Simulation summary

Crystal	Space group	System	Theory	Conduction band minimum below the vacuum level [eV]
HfZrSn2S8	-	film with its surfaces parallel to the (100) planes, roughly 12 Å in thickness, outermost S sites occupied by Se	optB88-vdW	5.66
BaBi2O6	P-31m, trigonal	(11-20) surface plane, 11.2-Å-thick slab	mBEEF	5.86
rocksaline MgMoN2	-	(11-20) surface plane, 4.3-Å-thick slab	MS1	3.74
Ba2ZnBi2	Cmc21, orthorhombic	(100) surface plane, 7.3-Å-thick slab	EV93	2.46